[DFT-HSE06] Nb4MoGe3 [I4/mcm], (101) surface, 6.8 Å film: density of states within about 0.2 eV of the Fermi level = 0.421 states/eV per atom
[DFT-HSE06] Fe (iron), slab model of the (0001) surface, ~8 Å thick: density of states within about 0.2 eV of the Fermi level = 0.400 states/eV per atom, spin polarisation near the Fermi level = -44.15 %, largest spin moment on one atom = 3.019 μB
[MS1] ScZrTiAl [P4/nmm], (100) surface, 10.4 Å film: density of states within about 0.2 eV of the Fermi level = 1.204 states/eV per atom
[DFT-PBEsol] PtGaSi, (101) film, about 10 Å thick (on the ordered crystal's own axes), with Sn for the outermost Ga (remark: doubtful): density of states within about 0.2 eV of the Fermi level = 0.271 states/eV per atom
[HSEsol] (010)-oriented intermetallic MnFe5Al6 surface [Cmmm], slab thickness = 6.1 Å: density of states within about 0.2 eV of the Fermi level = 0.232 states/eV per atom, spin polarisation near the Fermi level = 17.62 %, largest spin moment on one atom = 3.639 μB
[r2SCAN+SOC] intermetallic LaY4 [R-3m]: density of states within about 0.2 eV of the Fermi level = 1.526 states/eV per atom
[r2SCAN+rVV10+SOC] NbWS3Se [P21/m], sheet, 1 layer: density of states within about 0.2 eV of the Fermi level = 0.403 states/eV per atom
[DFT (LDA)] intermetallic AgCu6 [Immm]: density of states within about 0.2 eV of the Fermi level = 0.269 states/eV per atom
[DFT-r2SCAN] ytterbium iron germanide YbFe4Ge2 [P42/mnm], (001) surface, slab thickness = 9.4 Å (remark: 4f moments left out): density of states within about 0.2 eV of the Fermi level = 0.781 states/eV per atom, spin polarisation near the Fermi level = -31.29 %, largest spin moment on one atom = 2.742 μB
[r2SCAN+rVV10] iron palladium antimonide FePdSb4 [P21/c], (010) surface, slab thickness = 9.5 Å (remark: doubtful: the cells may differ in a second way, such as a distortion that only some of them made, so their differences needn't come from the stated change): density of states within about 0.2 eV of the Fermi level = 0.533 states/eV per atom
[DFT-PBEsol] In2SbSe [P4/mmm], (110) surface, 11.9 Å film (remark: doubtful): density of states within about 0.2 eV of the Fermi level = 0.318 states/eV per atom
[SCAN+rVV10] intermetallic Sc3RhNi2 [P4/mmm]: density of states within about 0.2 eV of the Fermi level = 0.507 states/eV per atom